Computed values

[r²SCAN] Mg2Rh4SnGe [P4/mmm], neutral O interstitial, 32-atom cell, from the pure elements: formation energy = -0.33 eV
[optPBE-vdW] Al3Ga5P2As6 [Pm, monoclinic], neutral Ga-on-P antisite defect (GaP) (next to 2 Al and 2 Ga), 32-atom cell, chemical potentials of the pure elements (remark: doubtful: it includes the strain energy of another functional's geometry): formation energy = 2.59 eV
[r²SCAN+SOC] TaW3S7Se [Pm], neutral Se-on-W antisite (next to 5 S and 1 Se), 24-atom cell, from the pure elements (remark: doubtful: it includes the strain energy of another functional's geometry): formation energy = 6.03 eV
[GGA-PBEsol] CaRbCl3 [R3c, rhombohedral], neutral Ca-site vacancy (VCa), 40-atom cell, chemical potentials of the pure elements: formation energy = 9.76 eV
[PET-OMat-S (machine-learned potential)] In2CoSc3 [P4/mmm, tetragonal], neutral In-on-Co antisite defect (InCo), 24-atom cell, chemical potentials of the pure elements: formation energy = 0.66 eV
[vdW-DF-cx] Mo7W5 [P2/m, monoclinic], neutral Mo-site vacancy (VMo) (site 2 of 4), tungsten-rich, 24 atoms/cell (remark: doubtful: it includes the strain energy of another functional's geometry): formation energy = 3.43 eV
[HSE] Mo3Nb2 [R-3m, rhombohedral], neutral Mo-site vacancy (VMo) (next to 2 Mo and 6 Nb), niobium-rich, 35 atoms/cell (remark: doubtful: it includes the strain energy of another functional's geometry): formation energy = 3.52 eV
[rev-vdW-DF2] Al16Ru7Ti6 [Fm-3m, cubic], neutral Al-site vacancy (VAl) (13-fold site), 29-atom cell, chemical potentials of the pure elements (remark: doubtful: it includes the strain energy of another functional's geometry): formation energy = 2.38 eV
[GGA-PBEsol] Co3Ti5 [P63/mcm, hexagonal], neutral Ti-on-Co antisite defect (TiCo), cobalt-rich, 32 atoms/cell: formation energy = 2.19 eV
[SevenNet-l3i5 (machine-learned potential)] PdBa2Se [R-3m, rhombohedral], neutral Pd-on-Se antisite defect (PdSe), 28-atom cell, chemical potentials of the pure elements: formation energy = 3.48 eV
[r²SCAN] Rh14FeCr [P4/mmm, tetragonal], neutral Rh-site vacancy (VRh) (site 5 of 5), 32-atom cell, chemical potentials of the pure elements (remark: doubtful): formation energy = 2.01 eV
[r²SCAN] ZnHgCd4Te6 [Cm, monoclinic], neutral Cd-site vacancy (VCd) (site 4 of 4), 36-atom cell, chemical potentials of the pure elements: formation energy = 2.70 eV